We ran r²SCAN+rVV10 on NF₃ on hydroxylated β-Ga₂O₃(010) carrying 5.8 on-top and 5.8 bridging OH groups per square nanometre (not dissociated, surface concentration 0.73E14 cm-2) (remark: at best metastable, as a reacted form is lower in r2SCAN+rVV10) and found that its shortest hydrogen bond (O-H···N, from the surface's H to the acceptor) is 2.11 Å and its largest change in F-N bond length on adsorption is 0.026 Å.

When acetylacetone (enol) adsorbed on GaAs(110), with one OH on each top Ga and one H on each top As (not dissociated, surface concentration 0.74E14 cm-2) is calculated with r²SCAN+rVV10 (remark: the surface is metastable, as it has a lower form), the shortest hydrogen bond (O-H···O, from the surface's H to the acceptor) is 1.89 Å, the largest change in O-H bond length on adsorption is -0.011 Å and the largest change in C-O bond length on adsorption is 0.011 Å.